Task: estimate the r²SCAN result for barium bismuth iridium oxide (Ba5BiIr4O18) (P1).
Answer: crystallographic density Dx 7.43 g/cc, E_compound − E_competing phases 32 meV/atom and cohesive energy 5.04 eV/atom

Task: estimate the r2SCAN+rVV10 result for calcium aluminum niobium oxide (Ca2AlNbO6) (Fm-3m).
Answer: crystallographic density Dx 4.39 g/cc, E_compound − E_competing phases 53 meV/atom and cohesive energy 6.50 eV/atom

Q: What does r2SCAN+rVV10 give for InSbTe3 (P2_1/m)?
A: The crystallographic density Dx is 6.36 g/cc, the E_compound − E_competing phases is 12 meV/atom, the cohesive energy is 2.83 eV/atom and the DOS(EF) is 0.05 per eV per atom.

Q: What does r2SCAN+U give for lanthanum magnesium nickel oxide (La2MgNiO6) (C2/m)?
A: The crystallographic density Dx is 6.65 g/cc and the E_compound − E_competing phases is -8 meV/atom.

Task: estimate the r²SCAN result for Ag8Mg3Ga4IrF28 (Pm).
Answer: crystallographic density Dx 5.61 g/cc, E_compound − E_competing phases 53 meV/atom, cohesive energy 3.96 eV/atom and DOS(EF) 0.10 per eV per atom

Task: estimate the r2SCAN+rVV10 result for silver bismuth telluride (AgBi3Te5) (P3m1).
Answer: crystallographic density Dx 7.85 g/cc, E_compound − E_competing phases 19 meV/atom and cohesive energy 2.81 eV/atom

Task: estimate the r²SCAN result for intermetallic HfCrCo (Amm2).
Answer: crystallographic density Dx 10.99 g/cc, E_compound − E_competing phases 197 meV/atom, cohesive energy 4.94 eV/atom and DOS(EF) 0.88 per eV per atom

Task: estimate the r²SCAN result for niobium cobalt carbide (Nb3Co3C) (Fd-3m).
Answer: crystallographic density Dx 8.44 g/cc, E_compound − E_competing phases 36 meV/atom, cohesive energy 6.12 eV/atom and DOS(EF) 0.83 per eV per atom

Task: estimate the r2SCAN+rVV10 result for copper zinc indium sulfide (Cu2ZnIn2S5) (I-42d).
Answer: crystallographic density Dx 4.69 g/cc, E_compound − E_competing phases 3 meV/atom and cohesive energy 3.76 eV/atom

Task: estimate the r2SCAN+rVV10 result for magnesium cadmium zinc sulfide (Mg2CdZnS4) (I-42m).
Answer: crystallographic density Dx 3.31 g/cc, E_compound − E_competing phases 36 meV/atom and cohesive energy 3.62 eV/atom

Task: estimate the PBEsol result for Bi4InTe7 (P-3m1).
Answer: crystallographic density Dx 7.79 g/cc, E_compound − E_competing phases 5 meV/atom and DOS(EF) 0.40 per eV per atom

Task: estimate the r2SCAN+rVV10 result for Sc2TiO5 (Cmc21).
Answer: crystallographic density Dx 3.65 g/cc, E_compound − E_competing phases 6 meV/atom and cohesive energy 7.16 eV/atom

Task: estimate the r²SCAN result for Ca3Ni2Ge7 (Cmmm).
Answer: crystallographic density Dx 5.48 g/cc, E_compound − E_competing phases 71 meV/atom, cohesive energy 4.01 eV/atom and DOS(EF) 0.45 per eV per atom

Task: estimate the r2SCAN+rVV10 result for Ga4Al2O9 (P-3c1).
Answer: crystallographic density Dx 5.74 g/cc, E_compound − E_competing phases 12 meV/atom and cohesive energy 5.56 eV/atom

Task: estimate the r2SCAN+rVV10 result for Sc6Cu2Al (Immm).
Answer: crystallographic density Dx 3.84 g/cc, E_compound − E_competing phases 32 meV/atom, cohesive energy 4.37 eV/atom and DOS(EF) 0.79 per eV per atom

Task: estimate the r²SCAN result for nickel gallium silicide (Ni6GaSi) (Fm-3m).
Answer: crystallographic density Dx 8.71 g/cc, E_compound − E_competing phases 8 meV/atom, cohesive energy 4.78 eV/atom and DOS(EF) 0.65 per eV per atom